* orthorhombic ScZrVMn (space group Pmmm, orthorhombic): DFT (PBEsol) (remark: not the ground state) first-shell Mn bond distance (max.) 2.829 angstrom